According to rev-vdW-DF2, the band of the rock of GeH3 bonded to Si (mixed with the motion of the slab's own bonds; 2 modes per cell) at the reacting site after the step Ge2H6(g) → GeH3* + GeH3* (at two bonded surface atoms (bare Si and bare Ge)) on otherwise H-covered Si(110) (1.3 nm² cell) (remark: the product may have lower forms) has a harmonic wavenumber (intensity-weighted mean) of 468 cm-1.

According to HSE06 ΔSCF on r2SCAN geometries, Al on Y's site next to a vacancy of O in cubic Y2O3 (Ia-3) (charge +2, on the Y site with 6 O at 2.25 to 2.33 Å, atom: Y with 5 O at 2.15 to 2.30 Å, 2.4 Å from the defect) (remark: such values missed their lab check, which had only other elements) has a core-level Y 3d binding-energy shift (relative to the same site in the perfect crystal) of 0.87 eV and a core-level Y 3d binding-energy shift (relative to the mean over Y's sites in the perfect crystal) of 0.84 eV.